Calculated properties

Task: estimate the r²SCAN result for La$_2$PS(10$\bar{1}$4) (R$\bar{3}$m).
Answer: work function 2.47 eV